First-principles data

hybrid DFT (HSE06) run on HfZrO₄ (hafnium zirconium oxide) (Pc), nearest-neighbor Oᵢ–Oᵢ pair, polar orthorhombic phase, Hf and Zr in alternate (001) planes, charge +1, spin 1/2, about C1 symmetry, nucleus: O with 1 O at 1.32 Å, 2 Hf at 2.15 to 2.20 Å and 1 Zr at 2.82 Å, part of the defect, 1.32 Å from the atom with the most spin (remark: this charge is never the stable one) finished: principal ¹⁷O hyperfine value (smallest in size) = 27.1 MHz, principal ¹⁷O hyperfine value (middle in size) = 31.5 MHz, principal ¹⁷O hyperfine value (largest in size) = -151 MHz, core-polarization part of the isotropic ¹⁷O hyperfine coupling = 48.5 MHz
hybrid DFT (HSE06) run on monoclinic HfO₂ (P2₁/c), nearest-neighbor Mg(Hf)–V(O) pair, charge -1, spin 1/2, on the O site with 3 Hf at a mean 2.08 Å, about C1 symmetry, nucleus: O with 2 Hf at 1.99 to 2.01 Å and 1 Mg at 2.11 Å, 3.63 Å from the atom with the most spin finished: principal ¹⁷O hyperfine value (smallest in size) = -10.4 MHz, principal ¹⁷O hyperfine value (middle in size) = -10.4 MHz, principal ¹⁷O hyperfine value (largest in size) = -16.8 MHz, core-polarization part of the isotropic ¹⁷O hyperfine coupling = 1.47 MHz
hybrid DFT (HSE06) run on α-quartz SiO₂, nearest-neighbor As(Si)–F(O) pair, charge -1, spin 1/2, about C1 symmetry, nucleus: O with 1 Si at 1.58 Å and 1 As at 1.90 Å, part of the defect, 1.9 Å from the atom with the most spin (remark: this charge is never the stable one) finished: principal ¹⁷O hyperfine value (smallest in size) = -12.1 MHz, principal ¹⁷O hyperfine value (middle in size) = -13.7 MHz, principal ¹⁷O hyperfine value (largest in size) = -49.0 MHz, core-polarization part of the isotropic ¹⁷O hyperfine coupling = 8.72 MHz
hybrid DFT (HSE06) run on InGaZnO₄ (indium gallium zinc oxide) (P2/m), nearest-neighbor Al(Ga)–Fᵢ pair, Ga and Zn ordered in rows, charge 0, spin 1/2, about C1 symmetry, nucleus: O with 1 Ga at 1.87 Å and 2 Zn at 1.99 to 2.01 Å, 2.34 Å from the atom with the most spin finished: principal ¹⁷O hyperfine value (smallest in size) = -14.1 MHz, principal ¹⁷O hyperfine value (middle in size) = -14.2 MHz, principal ¹⁷O hyperfine value (largest in size) = -128 MHz, core-polarization part of the isotropic ¹⁷O hyperfine coupling = 32.3 MHz
hybrid DFT (HSE06) run on Si₂N₂O (Cmc2₁), B(Si) defect, charge 0, spin 1/2, about C1 symmetry, nucleus: O with 2 Si at 1.61 to 1.64 Å, 2.73 Å from the atom with the most spin finished: principal ¹⁷O hyperfine value (smallest in size) = 2.93 MHz, principal ¹⁷O hyperfine value (middle in size) = 3.07 MHz, principal ¹⁷O hyperfine value (largest in size) = -7.70 MHz, core-polarization part of the isotropic ¹⁷O hyperfine coupling = 2.77 MHz
hybrid DFT (HSE06) run on corundum (Al₂O₃), Zr(Al) defect, charge -1, spin 1, about C3 symmetry, nucleus: O with 4 Al at 1.86 to 2.00 Å, 3.27 Å from the atom with the most spin, mean of 3 alike finished: principal ¹⁷O hyperfine value (smallest in size) = -1.57 MHz, principal ¹⁷O hyperfine value (middle in size) = -1.60 MHz, principal ¹⁷O hyperfine value (largest in size) = -2.85 MHz, core-polarization part of the isotropic ¹⁷O hyperfine coupling = 0.10 MHz
hybrid DFT (HSE06) run on cassiterite (SnO₂), nearest-neighbor Al(Sn)–V(O) pair, charge +2, spin 1/2, about Cs symmetry, nucleus: O with 1 Al at 1.91 Å and 2 Sn at 2.12 to 2.13 Å, 2.63 Å from the atom with the most spin, mean of 2 alike finished: principal ¹⁷O hyperfine value (smallest in size) = -0.07 MHz, principal ¹⁷O hyperfine value (middle in size) = -0.27 MHz, principal ¹⁷O hyperfine value (largest in size) = -28.0 MHz, core-polarization part of the isotropic ¹⁷O hyperfine coupling = 7.68 MHz
hybrid DFT (HSE06) run on hexagonal La₂O₃ (P-3m1), C(O) defect, charge -1, spin 1/2, on the O site with 6 La at a mean 2.73 Å, about D3d symmetry, nucleus: O with 4 La at 2.35 to 2.39 Å, 3.2 Å from the atom with the most spin, mean of 6 alike finished: principal ¹⁷O hyperfine value (smallest in size) = 0.09 MHz, principal ¹⁷O hyperfine value (middle in size) = 0.30 MHz, principal ¹⁷O hyperfine value (largest in size) = -2.70 MHz, core-polarization part of the isotropic ¹⁷O hyperfine coupling = 0.43 MHz
hybrid DFT (HSE06) run on tetragonal TiSrO₃ (I4/mcm), Al(Ti) defect, charge +1, spin 1, about C1 symmetry, nucleus: O with 2 Ti at 1.96 Å and 2 Sr at 2.62 to 2.71 Å, 2.71 Å from the atom with the most spin, mean of 2 alike (remark: some of the distortion may be the host's own) finished: principal ¹⁷O hyperfine value (smallest in size) = 0.30 MHz, principal ¹⁷O hyperfine value (middle in size) = 0.38 MHz, principal ¹⁷O hyperfine value (largest in size) = -15.1 MHz, core-polarization part of the isotropic ¹⁷O hyperfine coupling = 4.41 MHz
hybrid DFT (HSE06) run on B4 ZnO, nearest-neighbor Sn(Zn)–V(Zn) pair, charge +2, spin 1, about Cs symmetry, nucleus: O with 3 Zn at 2.00 to 2.02 Å, with the most spin, mean of 2 alike finished: principal ¹⁷O hyperfine value (smallest in size) = 36.9 MHz, principal ¹⁷O hyperfine value (middle in size) = 37.1 MHz, principal ¹⁷O hyperfine value (largest in size) = -154 MHz, core-polarization part of the isotropic ¹⁷O hyperfine coupling = 55.0 MHz
hybrid DFT (HSE06) run on monoclinic ZrO₂, Cᵢ defect, charge -1, spin 1/2, about C1 symmetry, nucleus: O with 3 Zr at 2.04 to 2.16 Å, 2.67 Å from the atom with the most spin (remark: this charge is never the stable one) finished: principal ¹⁷O hyperfine value (smallest in size) = -7.30 MHz, principal ¹⁷O hyperfine value (middle in size) = -7.40 MHz, principal ¹⁷O hyperfine value (largest in size) = -22.9 MHz, core-polarization part of the isotropic ¹⁷O hyperfine coupling = 4.12 MHz
hybrid DFT (HSE06) run on anatase TiO₂, Al(Ti) defect, charge +1, spin 1, about Cs symmetry, nucleus: O with 1 Al at 1.87 Å and 2 Ti at 1.88 to 2.04 Å, 2.65 Å from the atom with the most spin, mean of 2 alike (remark: a lower, rearranged state exists) finished: principal ¹⁷O hyperfine value (smallest in size) = -1.34 MHz, principal ¹⁷O hyperfine value (middle in size) = -3.05 MHz, principal ¹⁷O hyperfine value (largest in size) = -12.0 MHz, core-polarization part of the isotropic ¹⁷O hyperfine coupling = 3.25 MHz
hybrid DFT (HSE06) run on rock-salt MgO, Oᵢ defect, charge +1, spin 1/2, about C2h symmetry, nucleus: O with 6 Mg at 2.09 to 2.17 Å, 2.43 Å from the atom with the most spin, mean of 2 alike finished: principal ¹⁷O hyperfine value (smallest in size) = 0.62 MHz, principal ¹⁷O hyperfine value (middle in size) = 0.73 MHz, principal ¹⁷O hyperfine value (largest in size) = -20.9 MHz, core-polarization part of the isotropic ¹⁷O hyperfine coupling = 5.82 MHz
hybrid DFT (HSE06) run on beta-Ga2O3 (C2/m), Cu on Ga's site, charge -1, spin 1/2, on the Ga site with 6 O at a mean 2.00 Å, about C1 symmetry, nucleus: O with 2 Ga at 1.82 Å and 1 Cu at 1.95 Å, 1.95 Å from the atom with the most spin finished: principal ¹⁷O hyperfine value (smallest in size) = -50.5 MHz, principal ¹⁷O hyperfine value (middle in size) = -50.6 MHz, principal ¹⁷O hyperfine value (largest in size) = -75.5 MHz, core-polarization part of the isotropic ¹⁷O hyperfine coupling = 5.33 MHz
hybrid DFT (HSE06) run on wurtzite AlN (P63mc), O on N's site next to a vacancy of Al, charge -1, spin 1/2, about C1 symmetry, nucleus: O with 3 Al at 1.81 to 1.82 Å, part of the defect, 3.56 Å from the atom with the most spin finished: principal ¹⁷O hyperfine value (smallest in size) = 0.07 MHz, principal ¹⁷O hyperfine value (middle in size) = 0.99 MHz, principal ¹⁷O hyperfine value (largest in size) = 1.01 MHz, core-polarization part of the isotropic ¹⁷O hyperfine coupling = 0.08 MHz
hybrid DFT (HSE06) run on Si-I, nearest-neighbor Cᵢ–Oᵢ pair, charge +1, spin 1/2, about Cs symmetry, nucleus: O with 3 Si at 1.77 to 1.84 Å, part of the defect, 2.53 Å from the atom with the most spin (remark: sensitive to the k-mesh) finished: principal ¹⁷O hyperfine value (smallest in size) = 2.38 MHz, principal ¹⁷O hyperfine value (middle in size) = 3.10 MHz, principal ¹⁷O hyperfine value (largest in size) = 3.90 MHz, core-polarization part of the isotropic ¹⁷O hyperfine coupling = -0.45 MHz